compound; space group; system; theory; remark; result
ordered Sr0.5Ca0.5S; Fd-3m; -; r2SCAN; -; incompressibility 57 GPa
Cr1 O5 Si2; C2/m; -; the RPA on the spins' coupling (on r2SCAN+U's orbitals); -; energy of antiparallel relative to parallel spins in the random phase approximation -156 meV per magnetic atom
Cu3 Ga3 In2 P2 S6; I-42m; -; HSE06; -; calculated minimum vertical gap between the valence and conduction bands 1.77 eV
In1 Pt1 Si2; P21/m; -; r2SCAN; -; V/N 19.3 A^3/atom
F8 Mo1 V1; C2/m; -; r2SCAN+U+rVV10; -; "calculated density 3.25 g cm⁻³; decomposition energy ΔEd (compound minus competing phases) 21 meV atom⁻¹"
Cr2 P3 V1; Pnma; nonmagnetic calculation; r2SCAN; -; ΔHf -0.57 eV/atom
Ag3Cu4O8; P-1; -; r2SCAN; -; V/N 12.4 A^3/atom
C11 Co2 Ni1 Ti11; P4/mmm; j: 0.75, double counting: fixed, bands: pbesol, kelvin: 600; PBEsol+DMFT at 600 K with J = 0.75 eV and a fixed double counting; -; relative DMFT spectral weight of the magnetic ions at the poorer gap edge (taken as 0 for no gap or a gap set by a wide band) 0.00 %
Mn3WO6; Pa-3; -; r2SCAN+U; -; net magnetic moment μ 0.00 μB per atom
CaMnO3; Pnma; -; r2SCAN+U; -; "calculated density 4.61 g cm⁻³; decomposition energy ΔEd (compound minus competing phases) 12 meV atom⁻¹"
C1 Mo2 Nb3; P21/m; -; r2SCAN; -; ΔHf -0.30 eV/atom
Ga4 O3; P1; -; r2SCAN; -; V/N 14.9 A^3/atom
Ba3 Ir2 O9; R-3c; -; r2SCAN; not an altermagnet; "current spin polarization P (maximized over direction) 0.00 %; maximal altermagnetic spin-splitting energy 0.00 eV; mean altermagnetic spin-splitting energy ⟨ΔE⟩ 0.000 eV"
SrHgSb2O7; Imma; gap: G0W0, wavelength: 589, thickness: 500; an independent-particle absorption spectrum (r2SCAN, shifted to G0W0's gap); -; "calculated optical absorption edge minus bandgap 0.91 eV; refractive index n (λ = 589 nm) 1.97; birefringence at 589 nm 0.056"
Mn3GaB; Pm-3m; -; r2SCAN; -; ΔHf -0.14 eV/atom
Nb1 Pt3 Si1; C2/m; -; r2SCAN; -; V/N 15.4 A^3/atom
Li5 Mn7 O16; Pnnm; -; PBEsol+DMFT at 600 K; -; relative DMFT spectral weight of the magnetic ions at the poorer gap edge (taken as 0 for no gap or a gap set by a wide band) 31 %
ordered NiTe0.5S0.5; R3m; -; r2SCAN+rVV10; -; net magnetic moment μ 0.00 μB per atom
Ir1 O6 Pt2; P-31m; -; HSE06; -; calculated band gap 1.62 eV
In5 Sb6; P-3m1; -; r2SCAN+rVV10; -; V/N 34.5 A^3/atom
Fe1 Li3 O6; P6322; -; r2SCAN+U; -; incompressibility 82 GPa
Co1 Fe2 O4; Imma; -; r2SCAN+U; -; calculated band gap 1.43 eV
Y2Co2Se5; P-4m2; -; r2SCAN+rVV10; -; calculated minimum vertical gap between the valence and conduction bands 0.75 eV
Hf1 Mn1; C2/m; -; r2SCAN; -; "calculated density 11.09 g cm⁻³; cohesive energy (E_coh) 4.88 eV/atom; total DOS at the Fermi energy 0.813 per eV per atom"